DFT results

- ScGe2SbTe5 [P3m1], neutral Sb-on-Ge antisite (site 2 of 2), 36-atom cell: rVV10 mean outward shift of the defect site's first shell of neighbours 0.069 Å, largest shift of a host atom 0.125 Å
- MoSSe [P-6m2], neutral Mo-on-S antisite, 24-atom cell: rev-vdW-DF2 mean outward shift of the defect site's first shell of neighbours -0.056 Å, largest shift of a host atom 0.077 Å
- In2GaAs2Sb [P3m1], neutral Sb-on-Ga antisite (next to 3 As and 1 Sb), 36-atom cell: PBEsol mean outward shift of the defect site's first shell of neighbours 0.223 Å, largest shift of a host atom 0.311 Å
- Ni3Ti-type HfPd3, neutral Pd-on-Hf antisite (site 2 of 2), 32-atom cell: r2SCAN mean outward shift of the defect site's first shell of neighbours 0.001 Å, largest shift of a host atom 0.046 Å
- GaAl2As3 [P3m1], neutral Al vacancy (site 1 of 2), under +1% of biaxial strain in the (0001) plane ({111} on the underlying cubic axes), 54-atom cell: PBEsol mean outward shift of the defect site's first shell of neighbours -0.191 Å, largest shift of a host atom 0.343 Å
- Ag3Pd [Pm-3m], neutral Pd vacancy, 32-atom cell: PBE mean outward shift of the defect site's first shell of neighbours -0.015 Å, largest shift of a host atom 0.015 Å
- In4GaAlAs6 [P1], neutral In vacancy defect (site 2 of 4), 36-atom cell: LDA mean outward shift of the defect site's first shell of neighbours -0.416 Å, largest shift of a host atom 0.513 Å
- In3AlN4 [Pm], neutral N vacancy (site 1 of 4), 32-atom cell: PBE mean outward shift of the defect site's first shell of neighbours 0.127 Å, largest shift of a host atom 0.416 Å
- MnIn2O4 [Fd-3m], neutral Mn vacancy defect, 28-atom cell: PBEsol mean outward shift of the defect site's first shell of neighbours 0.195 Å, largest shift of a host atom 0.264 Å
- FeCoB2 [Pmn21], neutral Co-on-Fe antisite, 32-atom cell: PBEsol mean outward shift of the defect site's first shell of neighbours -0.011 Å, largest shift of a host atom 0.029 Å
- In4AlP4As [Cm], neutral Al-on-In antisite (site 3 of 4), 30-atom cell: PBEsol mean outward shift of the defect site's first shell of neighbours -0.136 Å, largest shift of a host atom 0.160 Å
- Ga3P2As [P-4m2], neutral Ga vacancy defect (site 3 of 4), 24-atom cell: PBEsol mean outward shift of the defect site's first shell of neighbours -0.124 Å, largest shift of a host atom 0.140 Å
- Cs2Ge2Cl3Br3 [Cm], neutral Cl vacancy (1-fold site), 30-atom cell: PBEsol mean outward shift of the defect site's first shell of neighbours -0.574 Å, largest shift of a host atom 0.579 Å
- LiMnAs [P4/nmm], neutral Mn vacancy defect, 24-atom cell: PBEsol mean outward shift of the defect site's first shell of neighbours -0.030 Å, largest shift of a host atom 0.124 Å
- ScInAlN3 [P3m1], neutral Al vacancy defect, 24-atom cell: LDA mean outward shift of the defect site's first shell of neighbours 0.142 Å, largest shift of a host atom 0.172 Å
- In5AlP6 [Pm], neutral P vacancy defect (site 6 of 6), 24-atom cell: PBE mean outward shift of the defect site's first shell of neighbours -0.113 Å, largest shift of a host atom 0.513 Å
- SiO2 [Pna21], neutral O vacancy defect (site 1 of 2), 24-atom cell: PBE mean outward shift of the defect site's first shell of neighbours -0.300 Å, largest shift of a host atom 0.677 Å
- TiSnS4 [P-3m1], neutral S vacancy defect (next to 3 Ti), 24-atom cell: PBE+D3(BJ) mean outward shift of the defect site's first shell of neighbours 0.272 Å, largest shift of a host atom 0.276 Å
- Pd6GeSi2 [P3], neutral Si vacancy (site 1 of 2), 27-atom cell: PBE mean outward shift of the defect site's first shell of neighbours 0.070 Å, largest shift of a host atom 0.273 Å
- SnS2 [Fd-3m], neutral Sn vacancy defect, 48-atom cell: PBE mean outward shift of the defect site's first shell of neighbours -0.182 Å, largest shift of a host atom 0.799 Å
- In4GaP3As2 [Cm], neutral Ga-on-In antisite (site 1 of 4), 30-atom cell: PBEsol mean outward shift of the defect site's first shell of neighbours -0.140 Å, largest shift of a host atom 0.143 Å
- HfZrSi2O8 [I-4m2], neutral Si vacancy defect (site 1 of 2), 36-atom cell: PBEsol mean outward shift of the defect site's first shell of neighbours 0.044 Å, largest shift of a host atom 0.072 Å
- CSi7 [Amm2], neutral Si vacancy defect (site 5 of 5), 32-atom cell: r2SCAN mean outward shift of the defect site's first shell of neighbours -0.448 Å, largest shift of a host atom 0.477 Å
- TiNbO4 [Cmmm], neutral O vacancy (next to 2 Nb and 1 Ti), 24-atom cell: LDA mean outward shift of the defect site's first shell of neighbours -0.123 Å, largest shift of a host atom 0.195 Å